| compound | symmetry | case | method | result |
|---|---|---|---|---|
| ordered Sn$_{0.6}$Ge$_{0.4}$SSe | Cm | - | r2SCAN+D3(BJ) | average electron effective mass 0.49 m_0 |
| zirconium cobalt silicide (Zr$_6$CoSi$_2$) | P31m | substitutional Zn impurity at the Co site, 1 in 6 | DFT (r2SCAN) | electronic density of states near the Fermi level (within about 0.4 eV) 0.972 states/eV per atom |